1. W(110)-(2×1) with 0.5 ML of O in threefold hollow sites, Cl atom (in Cl3Hf; bonded to Hf, and to W of the surface) of the adsorbed product of the step HfCl4 → HfCl3* + Cl*, θ = 0.88 nm⁻²: RPBE ΔSCF on r2SCAN+rVV10 geometries (remark: its lab check passed, but had no case like this; the product may have lower forms) Cl 2p3/2 core-level binding energy relative to EF (calibrated against one experimental peak) 199.29 eV
2. O_i point defect near the interface of a-SiO2 on a-InGaZnO4, depth 5.7 Å in a-InGaZnO4 from interface 1, coordination: 1 In + 1 O + 1 Zn (q = +2), 2 Ga + 1 In + 1 Zn (q = -2): HSE06 (remark: one site in one model; a metastable level; includes a wider rearrangement of the stack; the defect moves or rebonds away from this site; not converged with the cell's size; its depth differs with its charge; this method missed its lab check; includes rebonding) optical (vertical) transition level ε_opt(-1→-2) with respect to the valence band maximum of amorphous InGaZnO4 3.32 eV, ionic relaxation energy in charge state -2 after a vertical transition from charge state -1 1.88 eV, optical (vertical) transition level ε_opt(-2→-1) with respect to the valence band maximum of amorphous InGaZnO4 0.29 eV, ionic relaxation energy in charge state -1 after a vertical transition from charge state -2 1.16 eV, mass-weighted distortion ΔQ (-1/-2) 17.0 amu^½ Å
3. elementary step N(CH3)3* + * → CH3N(CH2)CH3* + H* on Ni2Al3(10-11) with Al termination: harmonic transition-state theory on RPBE//rev-vdW-DF2 log10 of the forward rate constant in s⁻¹ at 200 °C 0.1, log10 of the forward rate constant in s⁻¹ at 300 °C 2.3, log10 of the forward rate constant in s⁻¹ at 400 °C 3.8, log₁₀(k_−1/s⁻¹), reverse step, per site with θ = 1 for each reacting adsorbate, T = 300 °C -2.8, reactive sticking coefficient at 300 °C (log10) -12.7
4. oxygen interstitial (O_i) in a-In-Ga-Zn-O with In:Ga:Zn = 4:1:1, site in which it sits as a peroxide ion with charge 0, the two O atoms having In neighbours at 2.15, 2.37 Å and at 2.15, 2.28, 2.38 Å respectively, Fermi level at E_CBM, μ_O = ½E_tot(O2): HSE06 (remark: a learned potential made the glass; not checked against measurements, and a related check on crystals missed; one site in one model; includes a lasting rearrangement of the glass) defect formation energy, q = -2 -0.76 eV